DFT results

LiC5H3O2N4·2H2O (P1) | r2SCAN+rVV10 | 11 component of the elastic stiffness tensor in Voigt notation 36.7 GPa | 12 component of the elastic stiffness tensor in Voigt notation 37.7 GPa | 13 component of the elastic stiffness tensor in Voigt notation 18.0 GPa | 22 component of the elastic stiffness tensor in Voigt notation 52.9 GPa | 23 component of the elastic stiffness tensor in Voigt notation 25.8 GPa | 33 component of the elastic stiffness tensor in Voigt notation 91.2 GPa
Sb2O5 (C2/c) | r²SCAN | K/G 1.70 | P-wave velocity V_P 6.37 km s⁻¹ | transverse wave speed c_T 3.66 km s⁻¹ | Debye velocity 4.06 km s⁻¹ | θ_D 536 K | minimal lattice thermal conductivity (k_min) 1.5 W/(m·K)
Ti6SnN (R-3m) | r²SCAN | abs. cross section per particle volume (small sphere in water, 400–700 nm) 15 μm²/μm³ | abs. cross section per particle volume (small sphere in water, 700–1350 nm) 3.9 μm²/μm³
CaMg2Zn2In2 (R-3m) | r²SCAN | color coordinate L* 83 | CIELAB a* 0.00 | colour coordinate b* -1 | CIE 1976 a,b chroma 1
YNiRh2B (P4/mmm) | r²SCAN | PDOS(E_F) of yttrium 4d orbitals per eV per atom of Y 0.013 | PDOS(E_F) of nickel 3d orbitals per eV per atom of Ni 0.049 | PDOS(E_F) of rhodium 4d orbitals per eV per atom of Rh 0.046 | PDOS(E_F) of boron 2p orbitals per eV per atom of B 0.048
C35H27N3O2 (C2) | r2SCAN+rVV10 | electron effective mass along [010] 3.7 m0
Sc2CoIr (Fm-3m) | r²SCAN | formation energy per atom -0.8 eV/atom
double perovskite Ca2ScNbO6 | r²SCAN | 44 component of the elastic stiffness tensor in Voigt notation 104 GPa | 55 component of the elastic stiffness tensor in Voigt notation 89.7 GPa | 66 component of the elastic stiffness tensor in Voigt notation 97.5 GPa | 15 component of the elastic stiffness tensor in Voigt notation -1.0 GPa | 25 component of the elastic stiffness tensor in Voigt notation 3.8 GPa | 35 component of the elastic stiffness tensor in Voigt notation -7.0 GPa